Calculated properties

According to r2SCAN, against HSE06's band edges, Sb on S's site in zinc-blende ZnS (F-43m) has a defect's deepest level, from the nearer band edge of 1.64 eV and a height of Sb's acceptor level above the valence-band top of 1.64 eV.